B3LYP-D4/C-PCM gives the second intermediate in the aqueous cleavage of the Ge-Ge bond of GeH2(GeH3)-GeH3 (a cluster model of germanium) by F⁻ (2 further explicit waters, etchant at 1 mol/L, direct path with no adduct; at this point: with the bond broken and a new group on the center) a Ge–Ge distance to the leaving group of 4.547 Å.